{"compound": "Ag1 O6 Ra2 Re1", "space_group": "Fm3̄m", "method": "PBEsol", "formation energy [eV per atom]": -2.0}
{"compound": "Ti2TaAlC2", "space_group": "P-3m1", "method": "rev-vdW-DF2", "remark": "doubtful: it includes the strain energy of another functional's geometry", "formation energy [eV per atom]": -0.8}
{"compound": "NiGe4", "space_group": "P4/nbm", "method": "PBEsol", "formation energy [eV per atom]": -0.1}
{"compound": "IrNi5Zn4", "space_group": "P4/mmm", "method": "vdW-DF2", "remark": "doubtful: it includes the strain energy of another functional's geometry", "formation energy [eV per atom]": 0.0}